DFT results

## aluminium (Fm-3m, no. 225), S solute substituting for Al at the 60° dislocation with Burgers vector 1/2⟨110⟩, 1/2⟨110⟩(111) slip system, dislocation line along ⟨110⟩, one defect every 8.5 Å along the dislocation
PBEsol results
S nearest-neighbour distance in bulk: 2.41 angstrom
Löwdin atomic charge on S (bulk): -0.09 e

## gallium monophosphide (F-43m, no. 216), S_P at the Ga core of the 30° Shockley partial dislocation, Burgers vector 1/6⟨112⟩, line along ⟨110⟩, glide plane (111), core structure: glide set, with its core atoms paired along the line, one defect per 15.4 Å of line
r2SCAN results
d_min(S–X) in bulk, X = any neighboring atom, charge state +1: 2.45 angstrom
Löwdin partial charge of S in the bulk for the +1 charge state: -0.10 e

## aluminium arsenide (F-43m, no. 216), S_As at the Al core of the 90° Shockley partial dislocation, Burgers vector 1/6⟨112⟩, line along ⟨110⟩, glide plane (111), core structure: glide set, with the double-period reconstruction, one defect per 16.1 Å of line
r2SCAN results
nearest-neighbor distance of S at the dislocation core, charge state +1: 2.40 angstrom
Löwdin charge on S at the dislocation core in charge state +1: -0.23 e
distance of the lowest-energy site from the dislocation core centre, charge state +1: 4.7 angstrom
percentage excess in Voronoi volume, in the pristine core, at its preferred site in charge state +1: -2.7 %